Crystal; Symmetry; System; Functional; Remark; Result; expt.
InO (indium monoxide); I4/mmm; -; GGA-PBEsol; -; volume 18 A^3/atom; -
Cr2InB2; Cmmm; +3% uniaxial strain parallel to [010]; HSE; -; computed bandgap energy 0.0 eV; -
GaBNP; P3m1; -; WC; -; hole eff. mass (directional harmonic avg.) 0.396 mₑ; -
Ba4Ge3O10; I4/mmm; in the unit cell of Ba4Sn3O10; HSE; -; computed bandgap energy 1.3 eV; -
Ti2PdB2; Cmmm; -; LDA (VWN); -; near-Fermi-level density of states (DOS, window half-width ≈ 0.2 eV) 0.562 states/eV per atom; -
MoRhCu2; P4/mmm; -; r²SCAN; -; volume 13 A^3/atom; -
D1a WNi4; -; -1% uniaxial strain parallel to [100]; CHGNet 0.3.0 (machine-learned potential); -; frequency of the lowest Γ-point optical mode (negative values denote imaginary frequencies) 110.0 1/cm; -
YTeF; P6_3mc; -; GGA-PBEsol; -; Θ_D (elastic) 226.7 K; -
ZnInGaGeN4; Pm; -; GGA-PBEsol; without LO-TO splitting; highest optical phonon frequency at Γ 722 1/cm; -
Cs5AuCl4; I4/mmm; on the lattice of Cs5AuBr4; HISS; -; computed bandgap energy 3.3 eV; -
CrB4; Immm; -; DFT-LDA; -; near-Fermi-level density of states (DOS, window half-width ≈ 0.2 eV) 0.112 states/eV per atom; -
CsRbOsO2F4; Cm; (001) biaxial strain, ε_∥ = +3%, ε_⊥ = 0; r²SCAN; without LO-TO splitting; highest optical phonon frequency at Γ 947 1/cm; -
CsRbTe; P4_2/mmc; -; PET-OMAD-S (machine-learned potential); -; bulk modulus K 12 GPa; -
Ni5AuSn6; R-3; under 12 GPa pressure; r²SCAN; -; frequency of the lowest Γ-point optical mode (negative values denote imaginary frequencies) 72.00 1/cm; -
Zr2TiHfO8; C222; -; r²SCAN; -; formation energy from the elements -3.6 eV per atom; -
ordered Sn0.5Ge0.5; I2_12_12_1; -; mBEEF; -; near-Fermi-level density of states (DOS, window half-width ≈ 0.2 eV) 0.041 states/eV per atom; -
MgRuGe2O6; C2/m; in the unit cell of MgRuPb2O6; HSE; -; "near-Fermi-level density of states (DOS, window half-width ≈ 0.2 eV) 0.142 states/eV per atom; spin polarisation in the vicinity of the Fermi level -4.38 %; largest local magnetic moment (spin contribution) 1.054 μ_B"; -
Nb3WNi2Al6; R3m; -; PET-OMat-S (machine-learned potential); -; "polycrystalline shear modulus in the Voigt-Reuss-Hill approximation 107.4 GPa; Young's modulus (Voigt–Reuss–Hill average) 262.8 GPa; ω_max(Γ) of the simulation cell 530.7 1/cm; mixing enthalpy with respect to R-3m W2NiAl3 and R-3m Nb2NiAl3 -5.765 meV per atom; isotropic Poisson ratio (VRH) 0.223; isotropic aggregate V_P 6.577 km/s"; -
A15 V3Al; -; +0.75% uniaxial strain parallel to [110]; HSE; -; net spin moment 0.5 μB per atom; -
Al5InAs6; P-31m; -3% uniaxial strain parallel to [1-100]; PET-OMat-S (machine-learned potential); -; frequency of the lowest Γ-point optical mode (negative values denote imaginary frequencies) 56.76 1/cm; -
In4GaAl3P8; I-4m2; -; GGA-PBEsol; -; bulk modulus K 76 GPa; -
Ba3CaFe2O9; P-3m1; -; GGA-PBEsol; -; formation energy from the elements -2.2 eV per atom; -
NaYSeTe; I2_12_12_1; (001) plane strained biaxially by +1.6%; r²SCAN; without LO-TO splitting; highest optical phonon frequency at Γ 223 1/cm; -
Zr2CuH2; I4/mmm; -; HSE; doubtful: it relaxed to a cell whose proportions differ from the given one's by over 8%; near-Fermi-level density of states (DOS, window half-width ≈ 0.2 eV) 0.235 states/eV per atom; -
CdSn2I3Br3; Cm; -; r2SCAN+rVV10; -; "hole eff. mass (directional harmonic avg.) 0.746 mₑ; ω_max(Γ) of the simulation cell 147.9 1/cm"; -
gamma′-trinickel aluminide; -; (001) plane strained biaxially by +0.8%; HSE; -; net spin moment 0.3 μB per atom; unstrained Ni3Al (L12, Pm-3m): saturation moment per atom 0.0575 μB
Mg5In; P-62m; -; GGA-PBEsol; -; intrinsic resistivity at 300 K 7 μΩ-cm; -
CdZn4S2Se3; R3m; -; r2SCAN-L; -; volume 23 A^3/atom; -
NaMgBN2; I-4m2; -; DD-RSH-CAM; -; computed E_g (direct) 5.642 eV; -
Sn7Ge4Si; P3m1; (0001) plane strained biaxially by +2.4%; PBEsol+D3(BJ); -; computed bandgap energy 0.0 eV; -
ordered Sn0.25Si0.375Ge0.375; Pm; -; HSE; -; volume 25 A^3/atom; -
K2NaLiSe2; P-4m2; in the unit cell of K2NaLiS2; HSE; -; computed bandgap energy 3.9 eV; -